Simulation summary

| Crystal | Symmetry | Functional | Remark | Alloy formation enthalpy from the F-43m parent compounds Mn2FeAs and Mn2NiAs [meV atom⁻¹] |
|---|---|---|---|---|
| Mn8FeNi3As4 | #215 | optPBE-vdW | doubtful: it includes the strain energy of another functional's geometry | 2.615 |